Calculated properties

Ni2GeSi in P21, (001) surface, 9.2 Å film
functional: DFT-PBE
N(E) within ~0.2 eV of EF: 0.313 states/eV per atom

Fe, (0001) film, about 10 Å thick
functional: DFT-r2SCAN
remark: doubtful
N(E) within ~0.2 eV of EF: 1.597 states/eV per atom

TaWGe2Si2 in C2/m, (100) surface, 4.1 Å film
functional: DFT-PBEsol
N(E) within ~0.2 eV of EF: 0.880 states/eV per atom

AlSb, (110) surface slab, approximately 8 Å thick, with As on the outermost Sb sites
functional: revPBE
N(E) within ~0.2 eV of EF: 0.254 states/eV per atom

NiGe, (100) film, about 8 Å thick, with Si for the outermost Ge
functional: DFT-PBE
N(E) within ~0.2 eV of EF: 0.527 states/eV per atom

W, (110) surface slab, film thickness ~9 Å
functional: LDA+SOC
N(E) within ~0.2 eV of EF: 0.721 states/eV per atom

Al4CuAu in I422, (100) surface, slab thickness = 6.2 Å
functional: PBE+D3
N(E) within ~0.2 eV of EF: 0.474 states/eV per atom

NiCoGeSi in Pmm2, (110) surface, slab thickness = 8.9 Å
functional: DFT (LDA)
N(E) within ~0.2 eV of EF: 0.640 states/eV per atom

NiPtSi2 in Pmn21, (100) surface, slab thickness = 7.0 Å
functional: DFT-r2SCAN
N(E) within ~0.2 eV of EF: 0.401 states/eV per atom

NbZr2C2N in P-3m1, (10-10) surface, slab thickness = 8.4 Å
functional: r2SCAN+SOC
N(E) within ~0.2 eV of EF: 0.439 states/eV per atom

Al2NiCo in P4/mmm, (110) surface, slab thickness = 6.1 Å
functional: DFT-PBEsol
N(E) within ~0.2 eV of EF: 0.612 states/eV per atom
highest spin magnetic moment among all atomic sites: 0.000 μ_B

PtPd in P4/nmm, (100) surface, slab thickness = 8.2 Å
functional: DFT (LDA)
N(E) within ~0.2 eV of EF: 2.049 states/eV per atom